DFT results

* tetragonal Cd2ZnTe3 in I-4m2, No. 119, (100) slab, 9.0 Å thick: LDA+U calculated E_g (direct) 1.465 eV
* monoclinic Ti3Cr2N5 in C2/m, No. 12, (100) slab, 8.5 Å thick: DFT (PBEsol) ⟨d_NN⟩ 1.929 Å, extent of the slab's atomic coordinates along the surface normal 7.411 Å, minimum nearest-neighbour distance 1.767 Å
* rhombohedral PtCoOSe in R3m, No. 160, (11-20) slab, 4.6 Å thick: CHGNet 0.3.0 (machine-learned potential) surface energy 0.36 J/m²
* monoclinic AuAg2 in Cm, No. 8, neutral Au vacancy (site 2 of 4), 36-atom host supercell, Au-rich regime: DFT (PBEsol) formation energy 0.90 eV
* tetragonal Na2Li4CdCl8 in I4/mmm, No. 139, neutral interstitial F atom, simulation box of 30 atoms: PBE+D3 (remark: doubtful) net spin magnetization integrated over the cell 0.333 Bohr magnetons, max. atomic spin moment m_s 0.154 Bohr magnetons
* CoFe in R-3m, (11-20) surface, 5.0 Å film: DFT (PBEsol) max. atomic spin moment m_s 2.865 Bohr magnetons
* MoGe2 in Pnma, (001) surface, 8.5 Å film: DFT-LDA DOS within ~0.2 eV of E_F 0.486 states/eV per atom
* monoclinic HfTiO4 in C2/m, No. 12, (100) slab, 18.3 Å thick: B3LYP calculated E_gap 4.00 eV; vs experiment: HfTiO4 (orthorhombic, Pbcn): optical gap 3.42 eV (film, annealed, indirect allowed transition, XPS Hf:Ti 0.38:0.62, optical absorption)
* orthorhombic CrVO4 in Cmcm: WC max. atomic spin moment m_s 2.595 Bohr magnetons; vs experiment: ordered moment 2.1 μB (CrVO4 type, for Cr, neutron diffraction)
* wurtzite InN in P63mc, Si substituting for In, 1 in 18: DFT-LDA substitution energy -2.31 eV
* Ni3Sn in Pmmn, (100) surface, 8.4 Å film: DFT (PBE) (remark: doubtful: it includes the strain energy of another functional's geometry) surface energy 1.24 J/m²
* vaesite (NiS2), (001) slab, 11.0 Å thick: DFT (PBEsol) DOS within ~0.2 eV of E_F 0.691 states/eV per atom
* rhombohedral Ga5AlN6 in R3, No. 146, C-on-N substitution (site 2 of 4), site fraction 1/24: r2SCAN meta-GGA substitution energy 3.92 eV
* tetragonal ZrTiCoSi2 in I-4m2, No. 119, (100) slab, 5.7 Å thick: r2SCAN meta-GGA (remark: doubtful: it includes the strain energy of another functional's geometry) surface energy 1.91 J/m²
* Sn2SiGeO8 in Immm: MACE-MPA-0 (machine-learned potential) volume 10.7 Å³/atom
* NbS2, two-dimensional structure: DFT (PBEsol) DOS within ~0.4 eV of E_F 0.678 states/eV per atom, highest Γ-point phonon frequency of the simulation cell 387.8 1/cm
* orthorhombic WMoO6 in Pmn21, No. 31, two-dimensional structure, 2-layer slab: HSE06@PBE electron affinity χ 6.97 eV
* orthorhombic ZrTi3O8 in C222, No. 21, Nb-on-Ti substitution (site 2 of 2), site fraction 1/9: optB86b-vdW (remark: doubtful) net spin magnetization integrated over the cell 0.332 Bohr magnetons, max. atomic spin moment m_s 0.059 Bohr magnetons
* monoclinic MgZn2CdO4 in Pm, No. 6: r2SCAN meta-GGA calculated E_gap 1.24 eV
* tetragonal BaFe2PAs in I4mm, No. 107, (100) slab, 7.7 Å thick: r2SCAN meta-GGA (remark: doubtful) DOS within ~0.2 eV of E_F 1.302 states/eV per atom
* tetragonal HfTiNbN3 in I4mm, No. 107: MACE-MPA-0 (machine-learned potential) minimum optical phonon frequency ω_min at the Γ point (imaginary modes negative) 92.45 1/cm
* Pb2CdS2Se in P-3m1, (10-10) surface, 7.1 Å film: DFT (PBEsol) VBM depth below vacuum 5.07 eV
* tetragonal La2H5 in I41/amd, No. 141, F-on-H substitution (14-fold site), dopant: F, 5%: DFT (PBEsol) DOS within ~0.4 eV of E_F 0.177 states/eV per atom
* monoclinic YSc3In2P3N3 in C2/m, No. 12: DFT-LDA (remark: doubtful: it includes the strain energy of another functional's geometry) energy of mixing ΔE_mix (reference states: YSc3In2N6 and YSc3In2P6, both in space group C2/m) 241.6 meV/atom